First-principles data

Task: estimate the r2SCAN+rVV10, averaged at 300 K result for Ag3InF6 [#148].
Answer: average effective mass of holes 19.86 m_0

Task: estimate the r2SCAN+rVV10, without spin-orbit coupling, averaged at 300 K, over all directions result for K2Na2Bi2Si2O7(CO3)2 [C2].
Answer: average effective mass of holes 2.42 m_0

Task: estimate the r2SCAN+rVV10, averaged at 300 K result for Ge7SiO16 [Cmmm].
Answer: average effective mass of holes 1.61 m_0

Task: estimate the r2SCAN, averaged at 300 K, over all directions result for 15R-SiC [R3m].
Answer: average effective mass of holes 1.17 m_0
When SiC (4H, P63mc) is measured, the hole mass is 1 m_e (density-of-states).